Computed values

Compound; System; Method; Remark; Shortest Ru–Ru bond length [Å]; Length of the longest ruthenium–ruthenium bond [Å]; Surface–adsorbate Ru–Si bond length [Å]
(2×2)-O/Ru(0001) (0.25 ML, hcp hollow); "surface Ru atom (bonded to 9 Ru, and to Si of the adsorbate; 1.2 Å below the adsorbate-free surface's top heavy atom) beside reacted SiCl4 (split into Cl2Si (on O and Ru) and 2 × Cl (on Ru)), adsorbed at an areal density of 0.99/nm²"; r2SCAN+rVV10; other products may be lower; 2.55; 2.81; 2.32